DFT results

Crystal; Space group; Case; Method; Remark; Result; measured
In3Sn; Cmmm; -0.75% biaxial strain in the (010) plane; PET-OMAD-S (machine-learned potential); doubtful: it relaxed to a cell whose proportions differ from the given one's by over 8%; lowest ω_opt(Γ) (< 0 if imaginary) 20.28 1/cm; -
aluminum indium gallium oxide (Al2InGaO6); R3; -; MACE-MPA-0+D3(BJ) (machine-learned potential); -; lowest ω_opt(Γ) (< 0 if imaginary) 162.9 1/cm; -
magnesium zinc oxide (Mg3ZnO4); Cmmm; -3% (001) biaxial strain; rigid-ion Morse (force field); -; lowest ω_opt(Γ) (< 0 if imaginary) 178.2 1/cm; -
Cu2ClI; R-3m; -; GFN1-xTB (tight binding); -; lowest ω_opt(Γ) (< 0 if imaginary) 86.95 1/cm; -
SrBaZr2O6; Fm-3m; -; MACE-MPA-0 (machine-learned potential); -; lowest ω_opt(Γ) (< 0 if imaginary) -139.8 1/cm; -
fluorite-type SnO2; Fm-3m; -; DFT (PBE); -; lowest ω_opt(Γ) (< 0 if imaginary) 283.6 1/cm; -
Ge2ZrSiO6; Pmm2; -; MACE-MPA-0 (machine-learned potential); -; lowest ω_opt(Γ) (< 0 if imaginary) -257.6 1/cm; -
ZrV4N5; I4/mmm; -; GFN1-xTB (tight binding); -; lowest ω_opt(Γ) (< 0 if imaginary) -108.0 1/cm; -
SrClI; F-43m; -; DFT (PBEsol); -; "lowest ω_opt(Γ) (< 0 if imaginary) 94.80 1/cm; average ε_∞ 3.493; n_avg (long-wavelength limit, mean over directions) 1.869; optical anisotropy Δn (n_e − n_o) 0.000"; -
InAlPAs; R3m; in the unit cell of InGaPAs; GFN1-xTB (tight binding); -; lowest ω_opt(Γ) (< 0 if imaginary) 29.15 1/cm; -
NaCl-type LaSb; -; +2% (001) biaxial strain; DFT (PBE); -; lowest ω_opt(Γ) (< 0 if imaginary) 100.0 1/cm; -
Cd2SSe; P3m1; ε_[0001] = +1%, uniaxial; Stillinger-Weber (force field); -; lowest ω_opt(Γ) (< 0 if imaginary) 84.26 1/cm; -
Sb2Te3; R-3m; +1.5% uniaxial strain along [11-20]; PBE+D3(BJ); -; lowest ω_opt(Γ) (< 0 if imaginary) 52.07 1/cm; -
Ga2AlAs2Sb; Imm2; -2.25% uniaxial strain along [100], other dimensions held; PET-OMAD-S (machine-learned potential); -; lowest ω_opt(Γ) (< 0 if imaginary) 61.59 1/cm; -
Li-Au-Bi compound Li2AuBi; F-43m; -; DFT (PBEsol); -; lowest ω_opt(Γ) (< 0 if imaginary) 80.56 1/cm; -
calcium zinc oxide (Ca3ZnO4); Pm-3m; -; DFT-LDA; -; lowest ω_opt(Γ) (< 0 if imaginary) -171.2 1/cm; -
TaSi3C4; P3m1; -; PET-OMat-S (machine-learned potential); -; lowest ω_opt(Γ) (< 0 if imaginary) 88.76 1/cm; -
scandium indium gallium oxide (ScIn2GaO6); P-6m2; -; DFT (r2SCAN); -; lowest ω_opt(Γ) (< 0 if imaginary) 80.41 1/cm; -
PbZnSeTe; P3m1; -; PET-MAD-S 1.6 (machine-learned potential); -; lowest ω_opt(Γ) (< 0 if imaginary) 28.84 1/cm; -
Mg3BiPAs2; P-6m2; at a pressure of 1.5 GPa; PET-OMAD-S+D3(BJ) (machine-learned potential); -; lowest ω_opt(Γ) (< 0 if imaginary) -40.41 1/cm; -
GaB2N2P; P3m1; at a pressure of 15 GPa; PET-OMat-S (machine-learned potential); -; lowest ω_opt(Γ) (< 0 if imaginary) 116.5 1/cm; -
Ta-Mo-Os compound Ta2MoOs; Fm-3m; +3% (001) biaxial strain, out-of-plane dimension fixed; SevenNet-l3i5 (machine-learned potential); -; lowest ω_opt(Γ) (< 0 if imaginary) 69.42 1/cm; -
thallium bismuth sulfide (TlBiS2); R-3m; -; DFT (PBEsol); -; lowest ω_opt(Γ) (< 0 if imaginary) 43.81 1/cm; -
Pb4S3Se; R-3m; -; DFT-LDA; -; lowest ω_opt(Γ) (< 0 if imaginary) -30.78 1/cm; -
rubidium lead bromide (RbPbBr3); Pm-3m; in the unit cell of RbCdBr3; DFT-LDA; -; lowest ω_opt(Γ) (< 0 if imaginary) -29.22 1/cm; -
wurtzite AlN; -; -0.8% (10-10) biaxial strain; r2SCAN+D3(BJ); -; "lowest ω_opt(Γ) (< 0 if imaginary) 249.4 1/cm; average ε_∞ 4.170"; unstrained AlN (P63mc): electronic permittivity = 4.6
BaSiSO6; F-43m; -; MACE-MPA-0 (machine-learned potential); -; lowest ω_opt(Γ) (< 0 if imaginary) -395.7 1/cm; -
indium gallium phosphide (In2GaP3); I-4m2; -3% (110) biaxial strain, out-of-plane dimension fixed; DFT (PBEsol); -; lowest ω_opt(Γ) (< 0 if imaginary) 53.81 1/cm; -
TlSrHg2; Fm-3m; on the lattice of NaSrHg2; DFT (PBEsol); -; lowest ω_opt(Γ) (< 0 if imaginary) 55.40 1/cm; -
Hf2N2S; P63/mmc; -3% biaxial strain in the (0001) plane; PET-OMat-S (machine-learned potential); -; lowest ω_opt(Γ) (< 0 if imaginary) 53.21 1/cm; -
indium scandium nitride (InScN2); P3m1; -; DFT (r2SCAN); -; lowest ω_opt(Γ) (< 0 if imaginary) 125.9 1/cm; -
NbSiC2; P3m1; -; PET-OMat-S (machine-learned potential); -; lowest ω_opt(Γ) (< 0 if imaginary) 141.5 1/cm; -